Calculated properties

Ca2GdO3 (space group P-3m1, #164), interstitial P atom (P_i) by DFT (r2SCAN) -> total magnetic moment of the cell with one extra P atom relative to the pristine cell 0.04 Bohr magnetons
Zr2TaC3 (space group I4/mmm, #139), interstitial P atom (P_i) by DFT (r2SCAN) -> total magnetic moment of the cell with one extra P atom relative to the pristine cell 0.00 Bohr magnetons
Y2HfN3 (space group Immm, #71), interstitial P atom (P_i) by DFT (r2SCAN) -> total magnetic moment of the cell with one extra P atom relative to the pristine cell 0.00 Bohr magnetons
Hf4Co2Cd5 (space group P2/m, #10), interstitial P atom (P_i) by DFT (r2SCAN) -> total magnetic moment of the cell with one extra P atom relative to the pristine cell 0.00 Bohr magnetons
Fe5SiB2 (space group I4/mcm, #140), interstitial P atom (P_i) by DFT (r2SCAN) -> total magnetic moment of the cell with one extra P atom relative to the pristine cell -2.44 Bohr magnetons
Hf2GaC (space group P63/mmc, #194), interstitial P atom (P_i) by DFT (r2SCAN) -> total magnetic moment of the cell with one extra P atom relative to the pristine cell 0.00 Bohr magnetons
La3Ni2Cu3 (space group Cmcm, #63), interstitial P atom (P_i) by DFT (r2SCAN) -> total magnetic moment of the cell with one extra P atom relative to the pristine cell 0.00 Bohr magnetons
Ni13Pt2 (space group P-1, #2), interstitial P atom (P_i) by DFT (r2SCAN) -> total magnetic moment of the cell with one extra P atom relative to the pristine cell -1.51 Bohr magnetons
Hf3ZnN (space group Cmcm, #63), interstitial P atom (P_i) by DFT (r2SCAN) -> total magnetic moment of the cell with one extra P atom relative to the pristine cell 0.00 Bohr magnetons